Calculated properties

Formula  System  Functional  Remark  Result
bare Ru(0001)  reaction Hf(NMe2)4 → C8H23HfN4* + H* (by C-H scission; Hf(NMe2)4 = tetrakis(dimethylamido)hafnium) at a full inhibitor layer of CF3C2H4SH (bound by CF3C2H4SH → C3H4SF3* + ½ H2; 5.7 per nm²), 1.57 nm² cell, gas at 10 Pa  transition-state theory on optB88-vdW//r2SCAN+rVV10  not checked against measurements; a surface atom is drawn up, over an unknown barrier; from a constrained structure, not a true saddle; the final products' energy is unknown; with estimated vibrations  log10 of the net rate per site in s⁻¹, ignoring competing reactions (150 °C) -62.2; log10 of the net rate per site in s⁻¹, ignoring competing reactions (250 °C) -51.6; log10 of the net rate per site in s⁻¹, ignoring competing reactions (350 °C) -44.4
OH-terminated amorphous HfO2 (6.7 OH nm⁻²)  reaction O-H* + GaMe3 → O-GaMe2* + CH4 (GaMe3 = trimethylgallium) at a full inhibitor layer of aniline (bound by aniline + OH* → C6H6N* + H2O; 4.2 per nm²), 1.19 nm² slab cell, gas phase at 10 Pa  transition-state theory on rev-vdW-DF2//r2SCAN+rVV10  not checked against measurements; one patch of a glass that a learned potential made; with estimated vibrations  log10 of the net rate per site in s⁻¹, ignoring competing reactions (150 °C) -16.3; log10 of the net rate per site in s⁻¹, ignoring competing reactions (250 °C) -14.0; log10 of the net rate per site in s⁻¹, ignoring competing reactions (350 °C) -12.3
OH-terminated amorphous SiO2 (4.1 OH nm⁻²)  reaction O-H* + RuO4 → O-RuO3(OH)* at a full inhibitor layer of (dimethylamino)dimethyl(octyl)silane (bound by SiMe2(nOct)(NMe2) + H* → SiC10H23* + C2H7N; 2.8 per nm²), less one molecule per cell,, 1.45 nm² slab cell, gas phase at 10 Pa  transition-state theory on rev-vdW-DF2//r2SCAN+rVV10  not checked against measurements; an unconfirmed saddle; one patch of a glass that a learned potential made; the product can fall back, so it assumes a further step that takes 1 s; the reference layer relaxed to a lower form; the slab has a lower form; with estimated vibrations  log10 of the net rate per site in s⁻¹, ignoring competing reactions (150 °C) -23.8; log10 of the net rate per site in s⁻¹, ignoring competing reactions (250 °C) -21.6; log10 of the net rate per site in s⁻¹, ignoring competing reactions (350 °C) -20.1
(2×1)-O/W(110) with 1/2 ML of O at 3-fold sites  reaction C3H9Si* → CH3* + C2H6Si* at a full inhibitor layer of (dimethylamino)trimethylsilane (bound by SiMe3(NMe2) → SiC3H9* + C2H6N*; 1.2 per nm²), supercell area of 1.70 nm²  transition-state theory on r2SCAN+rVV10  this method missed its lab check on layers' densities and losses; faster ways of decomposing weren't searched; the product can fall back, so it assumes a further step that takes 1 s; the products may lie far above their lowest places; with estimated vibrations  log10 of the net rate per site in s⁻¹, ignoring competing reactions (150 °C) -9.2; log10 of the net rate per site in s⁻¹, ignoring competing reactions (250 °C) -5.6; log10 of the net rate per site in s⁻¹, ignoring competing reactions (350 °C) -4.7; log10 of the net rate per site in s⁻¹, ignoring competing reactions (450 °C) -4.2
clean molybdenum (110) surface  reaction MoCl5 → MoCl4* + Cl* at a full inhibitor layer of butyltrihydroxysilane (bound by Si(nBu)(OH)3 → SiC4H11O3* + ½ H2; 5.2 per nm²), 1.54 nm² slab cell, gas phase at 10 Pa  transition-state theory on optB88-vdW//r2SCAN+rVV10  not checked against measurements; each molecule is taken to wait as the bound ion; from a constrained structure, not a true saddle; includes a rearrangement of the surface; other bonds change too; the adsorbed precursor is ionized, so this holds only at about one per cell; the inhibitors move aside, over an unknown barrier; the product can fall back, so it assumes a further step that takes 1 s; the reference layer relaxed to a lower form; the top may be a constrained point on the way into the layer; with estimated vibrations  log10 of the net rate per site in s⁻¹, ignoring competing reactions (250 °C) -23.0; log10 of the net rate per site in s⁻¹, ignoring competing reactions (400 °C) -19.7; log10 of the net rate per site in s⁻¹, ignoring competing reactions (550 °C) -18.7
clean (100) surface of TiN  reaction [CH3O3S]* + Ru(tmm)(CO)3 → [CH3O3S]Ru(tmm)(CO)2* + CO (Ru(tmm)(CO)3 = tricarbonyl(trimethylenemethane)ruthenium) at a full inhibitor layer of methanesulfonic acid (bound by MeSO3H → CH3SO3* + ½ H2; 5.6 per nm²), less one molecule per cell,, 1.78 nm² slab cell, gas phase at 10 Pa  transition-state theory on optB88-vdW//r2SCAN+rVV10  not checked against measurements; from a constrained structure, not a true saddle; its electronic state is in doubt; with estimated vibrations  log10 of the net rate per site in s⁻¹, ignoring competing reactions (150 °C) -14.6; log10 of the net rate per site in s⁻¹, ignoring competing reactions (250 °C) -12.2; log10 of the net rate per site in s⁻¹, ignoring competing reactions (350 °C) -10.6
clean copper (111) surface  reaction Ru(tmm)(CO)3 → Ru(tmm)(CO)2* + CO* (Ru(tmm)(CO)3 = tricarbonyl(trimethylenemethane)ruthenium) at a full inhibitor layer of HCOOH (bound by HCOOH → CHO2* + ½ H2; 6.7 per nm²), 1.48 nm² slab cell, gas phase at 10 Pa  transition-state theory on rev-vdW-DF2//r2SCAN+rVV10  not checked against measurements; a lower path may exist; from a constrained structure, not a true saddle; the inhibitors move aside, over an unknown barrier; the product can fall back, so it assumes a further step that takes 1 s; with estimated vibrations  log10 of the net rate per site in s⁻¹, ignoring competing reactions (150 °C) -24.8; log10 of the net rate per site in s⁻¹, ignoring competing reactions (250 °C) -22.6; log10 of the net rate per site in s⁻¹, ignoring competing reactions (350 °C) -21.1
native oxide of Co metal (wurtzite CoO(0001) model, 5.7 bridging OH groups per nm²)  reaction [C4H9O3P]H* + MoO2Cl2 → [C4H9O3P]MoOCl2(OH)* at a full inhibitor layer of butylphosphonic acid (bound by BuPO3H2 → PC4H10O3* + H*; 2.8 per nm²), 1.40 nm² slab cell, gas phase at 10 Pa  transition-state theory on r2SCAN+rVV10  not checked against measurements; a chelated product may be lower; its electronic state is in doubt; the product can fall back, so it assumes a further step that takes 1 s; with estimated vibrations  log10 of the net rate per site in s⁻¹, ignoring competing reactions (250 °C) -2.9; log10 of the net rate per site in s⁻¹, ignoring competing reactions (400 °C) -5.1; log10 of the net rate per site in s⁻¹, ignoring competing reactions (550 °C) -6.4
β-Si3N4(0001) terminated with 6.0 Cl/nm² and 6.0 NH/nm²  reaction Cl* + MoF6 → F* + MoF5Cl, 1.50 nm² slab cell, gas phase at 10 Pa  transition-state theory on r2SCAN+rVV10  this method missed its lab check on sticking probabilities; with estimated vibrations  log10 of the net rate per site in s⁻¹, ignoring competing reactions (150 °C) -18.5; log10 of the net rate per site in s⁻¹, ignoring competing reactions (250 °C) -15.0; log10 of the net rate per site in s⁻¹, ignoring competing reactions (350 °C) -12.6; log10 of the net rate per site in s⁻¹, ignoring competing reactions (450 °C) -10.9
a-Si2N2O surface with 1.7 NH2 nm⁻², 3.4 OH nm⁻² and 3.4 NH nm⁻²  reaction N-H* + Mo(PhEt)2 → N-Mo(PhEt)(PhEt·H)* (Mo(PhEt)2 = bis(ethylbenzene)molybdenum), 1.18 nm² slab cell, gas phase at 10 Pa  transition-state theory on r2SCAN+rVV10  this method missed its lab check on sticking probabilities; a lower path may exist; crowded by its periodic images; its edge-sharing tetrahedra may be unusually reactive; one patch of a glass that a learned potential made; the product can fall back, so it assumes a further step that takes 1 s; the slab has a lower form; with estimated vibrations  log10 of the net rate per site in s⁻¹, ignoring competing reactions (150 °C) -24.8; log10 of the net rate per site in s⁻¹, ignoring competing reactions (250 °C) -22.9; log10 of the net rate per site in s⁻¹, ignoring competing reactions (350 °C) -21.6; log10 of the net rate per site in s⁻¹, ignoring competing reactions (450 °C) -20.7